crystal, system, functional, remark, surface-ward force on the departing fragment at 14.8 fs [eV/Å], surface-ward force on the departing fragment at 29.8 fs [eV/Å], surface-ward force on the departing fragment at 47.8 fs [eV/Å], surface-ward force on the departing fragment at 68.8 fs [eV/Å], surface-ward force on the departing fragment at 94.3 fs [eV/Å], surface-ward force on the departing fragment at 130.3 fs [eV/Å]
"m-HfO2(-111) bearing 2.3 nm⁻² terminal and 2.3 nm⁻² bridging OH, then dosed with 0.8 nm⁻² HCl", "recoil ejection of HfCl from the surface, E_recoil = 14.87 eV applied to HfCl as a whole along the outward surface normal, 6 Hf-O surface bonds, Hf 2.41 Å below the topmost atom, 1.31 nm² cell, 0 K, single trajectory, desorbing fragment = kicked atoms and any ligands dragged along, minus those lost", r²SCAN molecular dynamics, "may be off, as the trajectory didn't conserve energy well", 5.37, 5.77, 5.53, 3.48, 5.63, 2.41